Relaxed structures from a DFT study of the etch step (*O)SiF3 + HF(g) + H2O(g) → *OH + H2O(g) + SiF4(g) (HF breaking the last Si-O back bond, with H2O as the proton's relay; once the site has reacted with 2 HF) on amorphous SiO2 with 4.1 F per nm²

They can include metastable forms, forms that only their symmetry keeps from distorting, and reference structures, such as a clean host or a free molecule. Many lattices were held, and may come from another functional. Learned potentials proposed many of the starting structures, and made any amorphous part.

A slab (9 F, 11 H, 55 O and 29 Si atoms), relaxed in r2SCAN+rVV10 with the first 34 atoms held:
104
Lattice="12.0481 0 0 -0.1842 12.0409 0 0 0 25" pbc="T T F"
H 6.495 8.504 6
H 1.397 2.37 6.221
H 5.891 4.253 6.189
H 11.44 11.547 6.235
O 0.269 11.591 6.618
O 0.771 2.226 6.933
O 8.161 3.645 7.092
H 10.633 4.226 7.212
Si 6.606 3.958 7.436
Si 6.571 8.685 7.449
Si 0.771 0.764 7.654
O 7.192 10.182 7.744
H 2.94 4.14 7.884
Si 9.444 3.98 8.027
O 5.941 2.668 8.148
O 7.549 7.546 8.092
O 5.076 8.57 8.086
O 2.237 0.405 8.21
O 6.488 5.182 8.481
O 9.145 0.083 8.704
O 11.695 0.874 8.784
O 9.067 5.368 8.81
O 3.884 10.753 8.875
O 9.703 2.679 8.951
Si 7.654 6.183 8.968
Si 7.948 10.878 9.001
Si 3.326 0.06 9.347
Si 10.2 1.178 9.301
Si 4.285 9.267 9.312
O 8.806 9.659 9.647
O 2.968 8.441 9.835
O 6.863 11.426 10.101
O 5.329 9.28 10.562
O 2.308 11.819 10.685
Si 2.931 4.275 9.344
O 2.93 5.872 9.5
Si 5.333 2.531 9.644
O 4.477 1.155 9.663
O 4.305 3.719 9.98
O 1.704 3.574 10.172
O 7.354 6.475 10.525
Si 2.842 7.029 10.592
O 6.556 2.705 10.687
O 10.252 1.013 10.901
Si 9.278 9.536 11.199
O 1.422 6.835 11.352
O 10.827 9.899 11.402
O 4.138 7.037 11.579
Si 1.261 3.258 11.711
Si 7.159 11.537 11.713
O 11.706 3.05 11.753
O 9.036 3.128 11.825
O 8.997 8.06 11.776
Si 4.976 8.402 11.916
Si 10.36 2.19 12.018
Si 7.511 2.562 11.982
Si 7.687 7.131 11.954
Si 2.048 0.291 12.144
O 8.417 10.595 12.056
O 7.701 0.977 12.186
O 2.047 1.922 12.244
O 0.349 11.825 12.3
O 6.409 7.96 12.508
O 1.613 4.555 12.644
Si 11.632 10.458 12.683
Si 1.184 6.112 12.785
O 6.003 11.079 12.759
O 4.013 9.248 12.9
F 4.218 3.859 12.96
O 8.038 5.999 13.044
O 0.614 9.274 13.072
O 6.814 3.237 13.272
O 2.781 11.616 13.271
O 11.707 6.187 13.364
O 10.393 1.51 13.472
O 2.003 7.072 13.836
O 10.674 10.918 13.915
Si 3.431 10.31 13.982
H 7.237 3.022 14.134
F 4.76 1.696 14.287
Si 1.288 8.474 14.315
Si 4.262 3.184 14.364
F 9.401 4.297 14.445
Si 6.15 10.9 14.379
Si 8.654 5.689 14.475
Si 10.768 0.376 14.563
F 6.96 9.585 14.69
Si 11.329 6.635 14.892
O 2.373 9.498 14.923
O 4.644 10.784 14.937
F 2.815 3.154 14.959
O 9.725 6.791 14.97
F 0.143 0.741 15.146
O 7 12.032 15.14
H 6.877 0.899 15.304
O 0.068 8 15.29
F 5.149 3.987 15.373
H 8.839 0.068 15.629
F 7.525 5.555 15.563
O 9.73 0.441 15.789
O 7.588 2.525 15.773
F 11.774 5.504 15.895
H 8.504 2.262 15.961
H 7.379 3.286 16.327

A slab (9 F, 11 H, 55 O and 29 Si atoms), relaxed in r2SCAN+rVV10 with the first 34 atoms held:
104
Lattice="12.0481 0 0 -0.1842 12.0409 0 0 0 25" pbc="T T F"
H 6.495 8.504 6
H 1.397 2.37 6.221
H 5.891 4.253 6.189
H 11.44 11.547 6.235
O 0.269 11.591 6.618
O 0.771 2.226 6.933
O 8.161 3.645 7.092
H 10.633 4.226 7.212
Si 6.606 3.958 7.436
Si 6.571 8.685 7.449
Si 0.771 0.764 7.654
O 7.192 10.182 7.744
H 2.94 4.14 7.884
Si 9.444 3.98 8.027
O 5.941 2.668 8.148
O 7.549 7.546 8.092
O 5.076 8.57 8.086
O 2.237 0.405 8.21
O 6.488 5.182 8.481
O 9.145 0.083 8.704
O 11.695 0.874 8.784
O 9.067 5.368 8.81
O 3.884 10.753 8.875
O 9.703 2.679 8.951
Si 7.654 6.183 8.968
Si 7.948 10.878 9.001
Si 3.326 0.06 9.347
Si 10.2 1.178 9.301
Si 4.285 9.267 9.312
O 8.806 9.659 9.647
O 2.968 8.441 9.835
O 6.863 11.426 10.101
O 5.329 9.28 10.562
O 2.308 11.819 10.685
Si 2.936 4.276 9.349
O 2.966 5.873 9.499
Si 5.337 2.52 9.636
O 4.486 1.144 9.663
O 4.307 3.701 9.98
O 1.704 3.597 10.188
O 7.358 6.459 10.534
O 6.589 2.684 10.65
Si 2.859 7.026 10.596
O 10.239 1.031 10.905
Si 9.287 9.532 11.196
O 1.442 6.803 11.355
O 10.842 9.877 11.388
O 4.152 7.05 11.584
Si 1.263 3.259 11.726
Si 7.163 11.531 11.712
O 11.702 3.053 11.773
O 8.998 8.056 11.77
O 9.03 3.133 11.913
Si 4.978 8.419 11.925
Si 10.363 2.184 12.044
Si 7.511 2.549 11.972
Si 7.681 7.138 11.955
O 8.432 10.602 12.049
Si 2.057 0.289 12.149
O 7.699 0.976 12.187
O 2.036 1.915 12.237
O 0.364 11.798 12.309
O 6.419 7.994 12.505
O 1.625 4.535 12.68
Si 11.655 10.422 12.672
F 4.429 4.239 12.767
Si 1.207 6.099 12.799
O 6.007 11.086 12.757
O 4.018 9.263 12.908
O 7.994 6.033 13.096
O 0.633 9.24 13.07
O 6.757 3.219 13.228
O 2.8 11.628 13.275
O 11.721 6.187 13.359
O 10.413 1.475 13.487
O 2.034 7.061 13.835
Si 5.337 3.577 13.866
O 10.681 10.867 13.896
Si 3.448 10.325 13.995
F 4.589 2.284 14.346
Si 1.32 8.457 14.322
Si 6.165 10.97 14.388
Si 10.767 0.312 14.556
Si 8.362 6.134 14.655
F 7.021 9.685 14.705
Si 11.294 6.664 14.862
O 9.717 6.964 14.903
O 2.387 9.504 14.925
O 4.661 10.812 14.943
F 5.494 4.628 15.009
O 7.162 0.128 15.076
F 0.124 0.674 15.182
F 8.578 4.662 15.189
O 0.109 7.969 15.3
H 6.779 0.976 15.424
H 8.77 0.121 15.536
F 7.222 6.803 15.485
O 9.708 0.332 15.77
F 11.59 5.483 15.867
F 6.644 2.364 16.134
H 7.565 2.502 16.56
H 9.334 1.799 16.722
H 9.265 3.357 16.692
O 8.849 2.576 17.079

A slab (9 F, 11 H, 55 O and 29 Si atoms), relaxed in r2SCAN+rVV10 with the first 34 atoms held:
104
Lattice="12.0481 0 0 -0.1842 12.0409 0 0 0 25" pbc="T T F"
H 6.495 8.504 6
H 1.397 2.37 6.221
H 5.891 4.253 6.189
H 11.44 11.547 6.235
O 0.269 11.591 6.618
O 0.771 2.226 6.933
O 8.161 3.645 7.092
H 10.633 4.226 7.212
Si 6.606 3.958 7.436
Si 6.571 8.685 7.449
Si 0.771 0.764 7.654
O 7.192 10.182 7.744
H 2.94 4.14 7.884
Si 9.444 3.98 8.027
O 5.941 2.668 8.148
O 7.549 7.546 8.092
O 5.076 8.57 8.086
O 2.237 0.405 8.21
O 6.488 5.182 8.481
O 9.145 0.083 8.704
O 11.695 0.874 8.784
O 9.067 5.368 8.81
O 3.884 10.753 8.875
O 9.703 2.679 8.951
Si 7.654 6.183 8.968
Si 7.948 10.878 9.001
Si 3.326 0.06 9.347
Si 10.2 1.178 9.301
Si 4.285 9.267 9.312
O 8.806 9.659 9.647
O 2.968 8.441 9.835
O 6.863 11.426 10.101
O 5.329 9.28 10.562
O 2.308 11.819 10.685
Si 2.947 4.274 9.351
O 2.978 5.87 9.501
Si 5.339 2.516 9.637
O 4.484 1.146 9.658
O 4.314 3.7 10.009
O 1.71 3.586 10.173
O 7.347 6.477 10.524
O 6.597 2.665 10.642
Si 2.864 7.027 10.596
O 10.25 1.04 10.904
Si 9.272 9.531 11.2
O 1.447 6.801 11.351
O 10.821 9.898 11.392
O 4.159 7.047 11.583
Si 1.271 3.259 11.713
Si 7.149 11.538 11.712
O 11.707 3.084 11.762
O 9.005 8.051 11.772
O 9.038 3.144 11.88
Si 4.992 8.413 11.93
Si 10.376 2.203 12.032
Si 7.53 2.549 11.955
Si 7.693 7.125 11.956
Si 2.041 0.283 12.144
O 8.394 10.581 12.056
O 7.726 0.977 12.191
O 2.023 1.908 12.229
O 0.343 11.81 12.302
O 6.43 7.976 12.521
O 1.682 4.531 12.656
Si 11.629 10.442 12.679
O 5.969 11.141 12.749
Si 1.222 6.085 12.792
O 4.034 9.252 12.921
O 8.045 5.971 13.023
O 0.603 9.255 13.076
O 6.77 3.257 13.197
O 2.76 11.597 13.27
O 11.736 6.13 13.354
O 10.435 1.498 13.472
F 4.577 1.947 13.698
F 4.537 4.493 13.653
O 2.02 7.066 13.831
O 10.65 10.892 13.894
Si 5.405 3.243 14.017
Si 3.425 10.309 13.993
Si 1.284 8.452 14.317
Si 6.102 11.111 14.387
Si 8.543 5.728 14.524
Si 10.675 0.329 14.558
F 9.073 4.252 14.666
F 7.048 9.907 14.77
Si 11.329 6.579 14.876
O 9.727 6.736 14.95
O 2.367 9.484 14.924
O 4.615 10.843 14.943
O 6.87 0.427 15.038
H 7.86 0.43 15.167
F 12.015 0.665 15.325
O 0.062 7.949 15.276
F 7.33 5.889 15.506
O 9.429 0.303 15.575
F 5.688 3.294 15.56
F 11.767 5.442 15.873
H 9.483 0.605 16.52
H 6.562 1.145 16.728
H 6.506 2.459 17.526
O 6.749 1.53 17.607
H 8.164 1.326 17.882
F 9.138 1.134 17.958

A slab (9 F, 11 H, 55 O and 29 Si atoms), relaxed in r2SCAN+rVV10 with the first 34 atoms held:
104
Lattice="12.0481 0 0 -0.1842 12.0409 0 0 0 25" pbc="T T F"
H 6.495 8.504 6
H 1.397 2.37 6.221
H 5.891 4.253 6.189
H 11.44 11.547 6.235
O 0.269 11.591 6.618
O 0.771 2.226 6.933
O 8.161 3.645 7.092
H 10.633 4.226 7.212
Si 6.606 3.958 7.436
Si 6.571 8.685 7.449
Si 0.771 0.764 7.654
O 7.192 10.182 7.744
H 2.94 4.14 7.884
Si 9.444 3.98 8.027
O 5.941 2.668 8.148
O 7.549 7.546 8.092
O 5.076 8.57 8.086
O 2.237 0.405 8.21
O 6.488 5.182 8.481
O 9.145 0.083 8.704
O 11.695 0.874 8.784
O 9.067 5.368 8.81
O 3.884 10.753 8.875
O 9.703 2.679 8.951
Si 7.654 6.183 8.968
Si 7.948 10.878 9.001
Si 3.326 0.06 9.347
Si 10.2 1.178 9.301
Si 4.285 9.267 9.312
O 8.806 9.659 9.647
O 2.968 8.441 9.835
O 6.863 11.426 10.101
O 5.329 9.28 10.562
O 2.308 11.819 10.685
Si 2.94 4.276 9.351
O 2.978 5.872 9.506
Si 5.334 2.518 9.636
O 4.485 1.145 9.656
O 4.305 3.697 10.007
O 1.7 3.594 10.174
O 7.348 6.478 10.525
O 6.585 2.68 10.65
Si 2.864 7.029 10.599
O 10.253 1.032 10.903
Si 9.273 9.53 11.2
O 1.446 6.804 11.355
O 10.826 9.884 11.382
O 4.155 7.055 11.59
Si 1.259 3.262 11.713
Si 7.153 11.541 11.712
O 11.698 3.082 11.768
O 9.002 8.052 11.777
Si 7.538 2.555 11.947
O 9.044 3.144 11.858
Si 4.992 8.419 11.933
Si 10.372 2.195 12.033
Si 7.692 7.125 11.959
Si 2.034 0.286 12.14
O 8.403 10.588 12.054
O 7.727 0.983 12.179
O 2.007 1.911 12.227
O 0.335 11.81 12.287
O 6.428 7.975 12.524
O 1.662 4.533 12.661
Si 11.637 10.434 12.664
Si 1.215 6.09 12.795
O 5.978 11.143 12.753
O 4.04 9.264 12.925
O 8.04 5.968 13.025
O 0.624 9.258 13.059
O 6.801 3.273 13.207
F 4.605 1.921 13.285
F 4.496 4.477 13.26
O 2.746 11.602 13.271
O 11.73 6.144 13.357
O 10.413 1.481 13.471
Si 5.307 3.241 13.769
O 2.016 7.066 13.839
O 10.66 10.874 13.883
Si 3.428 10.322 13.994
Si 1.288 8.461 14.313
Si 6.108 11.134 14.393
Si 10.692 0.311 14.547
F 9.285 4.217 14.491
Si 8.614 5.64 14.479
F 7.036 9.919 14.788
Si 11.331 6.593 14.88
O 2.373 9.489 14.924
O 4.614 10.878 14.938
O 6.906 0.445 15.022
O 9.724 6.71 14.962
H 7.885 0.396 15.193
F -0.002 0.663 15.282
F 5.282 3.271 15.336
O 0.053 7.974 15.265
F 7.427 5.608 15.51
O 9.479 0.251 15.607
F 11.801 5.475 15.885
H 6.981 1.995 16.29
H 9.581 0.614 16.523
O 7.551 2.59 16.803
H 7.005 3.33 17.086
H 8.608 1.923 17.595
F 9.352 1.372 17.919

A slab (9 F, 11 H, 55 O and 29 Si atoms), relaxed in r2SCAN+rVV10 with the first 34 atoms held:
104
Lattice="12.0481 0 0 -0.1842 12.0409 0 0 0 25" pbc="T T F"
H 6.495 8.504 6
H 1.397 2.37 6.221
H 5.891 4.253 6.189
H 11.44 11.547 6.235
O 0.269 11.591 6.618
O 0.771 2.226 6.933
O 8.161 3.645 7.092
H 10.633 4.226 7.212
Si 6.606 3.958 7.436
Si 6.571 8.685 7.449
Si 0.771 0.764 7.654
O 7.192 10.182 7.744
H 2.94 4.14 7.884
Si 9.444 3.98 8.027
O 5.941 2.668 8.148
O 7.549 7.546 8.092
O 5.076 8.57 8.086
O 2.237 0.405 8.21
O 6.488 5.182 8.481
O 9.145 0.083 8.704
O 11.695 0.874 8.784
O 9.067 5.368 8.81
O 3.884 10.753 8.875
O 9.703 2.679 8.951
Si 7.654 6.183 8.968
Si 7.948 10.878 9.001
Si 3.326 0.06 9.347
Si 10.2 1.178 9.301
Si 4.285 9.267 9.312
O 8.806 9.659 9.647
O 2.968 8.441 9.835
O 6.863 11.426 10.101
O 5.329 9.28 10.562
O 2.308 11.819 10.685
Si 2.953 4.272 9.342
O 2.931 5.872 9.477
Si 5.344 2.525 9.643
O 4.471 1.159 9.667
O 4.347 3.743 9.945
O 1.747 3.56 10.192
O 7.35 6.479 10.529
O 6.615 2.644 10.634
Si 2.863 7.016 10.582
O 10.263 1.04 10.907
Si 9.261 9.529 11.202
O 1.461 6.801 11.371
O 10.81 9.903 11.399
O 4.181 7.013 11.541
Si 1.299 3.245 11.729
Si 7.151 11.554 11.708
O 11.725 3.088 11.755
O 9 8.05 11.781
O 9.039 3.149 11.879
Si 4.985 8.386 11.906
Si 10.381 2.227 12.014
Si 7.513 2.562 11.977
Si 7.681 7.13 11.962
O 8.374 10.569 12.063
Si 2.067 0.266 12.158
O 7.746 0.978 12.202
O 2.007 1.881 12.266
O 0.382 11.76 12.361
O 6.426 8 12.525
F 4.462 3.469 12.622
O 1.685 4.519 12.677
Si 11.63 10.407 12.689
O 5.952 11.171 12.748
Si 1.24 6.07 12.804
O 3.985 9.211 12.867
O 8.009 6.002 13.065
O 0.562 9.195 13.098
O 6.8 3.231 13.235
O 2.827 11.596 13.274
O 11.754 6.128 13.372
O 10.457 1.529 13.47
O 2.039 7.046 13.848
O 10.636 10.877 13.899
Si 5.375 3.59 13.966
Si 3.425 10.252 13.966
F 5.008 5.106 14.26
Si 1.286 8.417 14.331
Si 6.024 11.269 14.375
Si 10.648 0.327 14.512
Si 8.487 5.887 14.586
F 4.534 2.39 14.69
F 8.955 4.405 14.849
Si 11.323 6.584 14.878
O 9.74 6.853 14.91
O 2.35 9.479 14.914
F 7.269 10.408 14.879
O 4.648 10.666 14.938
O 6.483 0.67 15.024
H 5.705 1.261 15.053
O 0.096 7.918 15.325
F 11.906 0.671 15.396
H 8.589 11.577 15.432
O 9.348 0.315 15.511
F 6.311 3.615 15.516
F 7.347 6.268 15.587
H 7.347 2.918 15.936
F 11.669 5.426 15.889
H 8.524 1.616 15.966
O 8.11 2.385 16.487
H 7.665 1.98 17.244

A slab (5 F, 9 H, 54 O and 28 Si atoms), relaxed in r2SCAN+rVV10 with the first 34 atoms held:
96
Lattice="12.0481 0 0 -0.1842 12.0409 0 0 0 25" pbc="T T F"
H 6.495 8.504 6
H 1.397 2.37 6.221
H 5.891 4.253 6.189
H 11.44 11.547 6.235
O 0.269 11.591 6.618
O 0.771 2.226 6.933
O 8.161 3.645 7.092
H 10.633 4.226 7.212
Si 6.606 3.958 7.436
Si 6.571 8.685 7.449
Si 0.771 0.764 7.654
O 7.192 10.182 7.744
H 2.94 4.14 7.884
Si 9.444 3.98 8.027
O 5.941 2.668 8.148
O 7.549 7.546 8.092
O 5.076 8.57 8.086
O 2.237 0.405 8.21
O 6.488 5.182 8.481
O 9.145 0.083 8.704
O 11.695 0.874 8.784
O 9.067 5.368 8.81
O 3.884 10.753 8.875
O 9.703 2.679 8.951
Si 7.654 6.183 8.968
Si 7.948 10.878 9.001
Si 3.326 0.06 9.347
Si 10.2 1.178 9.301
Si 4.285 9.267 9.312
O 8.806 9.659 9.647
O 2.968 8.441 9.835
O 6.863 11.426 10.101
O 5.329 9.28 10.562
O 2.308 11.819 10.685
Si 2.945 4.275 9.351
O 2.979 5.872 9.505
Si 5.341 2.519 9.645
O 4.484 1.147 9.657
O 4.313 3.705 9.999
O 1.709 3.591 10.179
O 7.343 6.461 10.531
Si 2.863 7.028 10.597
O 6.576 2.668 10.682
O 10.269 1.052 10.904
Si 9.271 9.52 11.2
O 1.443 6.806 11.35
O 10.811 9.911 11.405
O 4.156 7.054 11.592
Si 1.281 3.262 11.724
O 9.02 8.025 11.75
Si 7.154 11.525 11.704
O 11.718 3.086 11.789
O 9.041 3.159 11.897
Si 7.686 7.137 11.948
Si 4.987 8.423 11.931
Si 10.379 2.206 12.045
Si 7.537 2.526 11.974
Si 2.042 0.286 12.145
O 7.803 0.952 12.129
O 8.349 10.518 12.068
O 2.041 1.913 12.233
O 0.347 11.813 12.312
O 6.435 8.008 12.512
O 1.698 4.541 12.661
Si 11.613 10.458 12.699
O 5.943 11.209 12.736
Si 1.224 6.092 12.793
O 4.038 9.268 12.921
O 8.006 6.026 13.081
O 0.582 9.263 13.099
O 6.754 3.045 13.302
O 2.78 11.62 13.271
O 11.74 6.131 13.363
O 10.408 1.513 13.49
O 2.026 7.079 13.823
H 7.267 3.592 13.914
O 10.623 10.907 13.896
Si 3.435 10.324 13.997
Si 1.289 8.461 14.324
H 6.611 1.471 14.437
Si 6.077 11.272 14.372
Si 10.646 0.342 14.589
Si 8.354 6.062 14.647
O 6.805 0.649 14.922
Si 11.34 6.576 14.885
O 2.376 9.494 14.921
F 7.132 10.211 14.859
O 4.626 10.866 14.941
O 9.746 6.773 14.979
F 8.382 4.538 15.089
F 12.031 0.65 15.286
O 0.089 7.932 15.297
H 8.584 0.494 15.496
F 7.219 6.754 15.469
O 9.519 0.355 15.716
F 11.745 5.422 15.875
